Computed values

At the DFT-HSE06 level, CsKAuSb (cesium potassium gold antimonide) (P21/m, No. 11) shows a calculated direct gap Eg^dir of 1.30 eV, a bandgap calculated with spin–orbit coupling (SOC) of 1.12 eV and a calculated minimum direct band gap with spin-orbit coupling of 1.23 eV.
According to DFT-r2SCAN, NiCuAu4 intermetallic (C2/m, No. 12) has a nearest-neighbour bond length d(Ni–Au) of 2.63 angstrom and a nearest-neighbour bond length d(Cu–Au) of 2.64 angstrom.
According to DFT-r2SCAN, Sr10MgRu4O20 (I4/m) has an effective mass of conduction electrons within the a–b plane of 3.0 m_e.
At the r2SCAN shifted to the HSE06 gap level, RbV2O6H (C2/c, No. 15) shows a static index of refraction (electronic only) of 1.77, a high-frequency dielectric constant of 3.15, a n at 589 nm of 1.82, a long-wavelength birefringence of 0.086, a Δn at 589 nm of 0.087 and an Abbe number of 23.
At the r2SCAN+rVV10 level, La4GaTe3 (lanthanum gallium telluride) (P2/c, No. 13) shows an elastic constant C44 of 46.4 GPa, an elastic constant C55 of 47.2 GPa, an elastic constant C66 of 31.9 GPa, an elastic constant C15 of -21.3 GPa, an elastic constant C25 of 19.8 GPa and an elastic constant C35 of -0.1 GPa.
At the DFT-r2SCAN level, FePt6Au intermetallic (P4/mmm, No. 123) shows a magnetic moment at the Fe site of 3.55 Bohr magnetons.
According to r2SCAN+rVV10, C15H19IN2O2S (P-1, No. 2) has a Bader volume averaged over C sites of 10.0 Å3, a Bader volume averaged over H sites of 6.1 Å3, a Bader volume averaged over O sites of 18.0 Å3, a Bader volume averaged over N sites of 12.9 Å3, a Bader volume averaged over S sites of 5.7 Å3 and a Bader volume averaged over I sites of 53.0 Å3.
At the DFT-r2SCAN level, BaNiSe2 (P4/nmm) shows a modulus of rigidity (G) of 22.6 GPa, a Young's modulus of elasticity of 57.8 GPa, a negative ratio of transverse to axial strain of 0.28, a ρ_calc of 5.84 g cm⁻³, a modulus of hydrostatic compression of 43.9 GPa and an A^U of 1.2.
According to r2SCAN+rVV10, AlIrCl6 (aluminum iridium chloride) (C2, No. 5) has a CBM effective mass of 3.80 m_e.
According to DFT-r2SCAN, Rh6IrCu intermetallic (C2/m, No. 12) has a Bader volume averaged over Rh sites of 13.8 Å3, a Bader volume averaged over Ir sites of 15.1 Å3 and a Bader volume averaged over Cu sites of 10.5 Å3.
According to DFT-r2SCAN, Sc6Si2SbSe3 (C2/m, No. 12) has a Re(ε) at 633 nm of 3.6 and an absorptive part ε2 of the complex permittivity for 633 nm light of 14.
At the DFT-r2SCAN level, Ti4AlCO2 (P63/mmc, No. 194) shows a ΔHf of -1.8 eV per atom.
According to r2SCAN+U, MgNi2O4 (I41/amd) has a CBM effective mass of 1.30 m_e.
According to r2SCAN+rVV10 shifted to the HSE06 gap, Ca2MgAs2 (calcium magnesium arsenide) (Cmc21, No. 36) has a na(589 nm) of 3.19, a refractive index nb at 589 nm of 3.21 and a c-axis refractive index at 589 nm of 3.18.
At the DFT-r2SCAN level, La2Cu4ZnGa3 intermetallic (P-4m2, No. 115) shows a D(EF) of 0.69 per eV per atom.
According to r2SCAN+rVV10, KS2F9 (P-1, No. 2) has a mean atomic volume of 14 Å³/atom.